First-principles data

compound & space group & system & functional & result \\
\hline
rhombohedral ordered AlP$_{0.5}$As$_{0.5}$ & R3m & - & PET-OMAD-S (machine-learned potential) & lowest ω$_{opt}$(Γ) (< 0 if imaginary) 58.08 cm⁻¹ \\
tetragonal PbSi$_{4}$C$_{5}$ & I$\bar{4}$ & - & PBEsol & lowest ω$_{opt}$(Γ) (< 0 if imaginary) 183.9 cm⁻¹; average high-frequency dielectric constant 8.634; isotropically averaged refractive index n(λ → ∞) 2.938; extraordinary minus ordinary refractive index 0.020 \\
Tl₂LiSbI₆ & Fm3̄m & - & LDA & lowest ω$_{opt}$(Γ) (< 0 if imaginary) -49.64 cm⁻¹ \\
Al2B2N3P & Pmm2 & - & rev-vdW-DF2 & lowest ω$_{opt}$(Γ) (< 0 if imaginary) -209.6 cm⁻¹ \\
InBAsSb & R3m & - & r²SCAN & lowest ω$_{opt}$(Γ) (< 0 if imaginary) 57.02 cm⁻¹ \\
cubic ordered Ga$_{0.25}$Al$_{0.75}$N & P$\bar{4}$3m & (001) plane strained biaxially by -2% & PBE & lowest ω$_{opt}$(Γ) (< 0 if imaginary) 241.8 cm⁻¹; average high-frequency dielectric constant 4.870 \\
trigonal Mo$_{2}$PtCo & P3m1 & - & MACE-MPA-0 (machine-learned potential) & lowest ω$_{opt}$(Γ) (< 0 if imaginary) 38.07 cm⁻¹ \\
rock-salt CsBr & - & (001) plane strained biaxially by -1.5% & PBEsol+D3(BJ) & lowest ω$_{opt}$(Γ) (< 0 if imaginary) 84.76 cm⁻¹ \\
Li2ZrWO6 & P4/m & - & r2SCAN+rVV10 & lowest ω$_{opt}$(Γ) (< 0 if imaginary) -261.2 cm⁻¹ \\
Ga4TeSeS2 & P3m1 & - & PET-OMAD-S+D3(BJ) (machine-learned potential) & lowest ω$_{opt}$(Γ) (< 0 if imaginary) 24.56 cm⁻¹ \\
orthorhombic ordered Mg$_{0.5}$Zn$_{0.5}$O & Pmn2$_{1}$ & uniaxial strain ε = -1.6% along [001] & rigid-ion Morse (force field) & lowest ω$_{opt}$(Γ) (< 0 if imaginary) 69.60 cm⁻¹ \\
tetragonal HfZrCN & P4/mmm & pressure: 3 GPa & PET-MAD-S 1.6 (machine-learned potential) & lowest ω$_{opt}$(Γ) (< 0 if imaginary) 167.4 cm⁻¹ \\
orthorhombic AuGaAsCl & I2$_{1}$2$_{1}$2$_{1}$ & - & PBE & lowest ω$_{opt}$(Γ) (< 0 if imaginary) 31.24 cm⁻¹ \\
AlB2-type TiB$_{2}$ & - & pressure: 16 GPa & r²SCAN & lowest ω$_{opt}$(Γ) (< 0 if imaginary) 560.3 cm⁻¹ \\
orthorhombic TiMo & Cmmm & - & PBEsol & lowest ω$_{opt}$(Γ) (< 0 if imaginary) 175.3 cm⁻¹ \\
ZnO & - & uniaxial strain ε = -1.2% along [0001] & Tersoff (force field) & lowest ω$_{opt}$(Γ) (< 0 if imaginary) 146.3 cm⁻¹ \\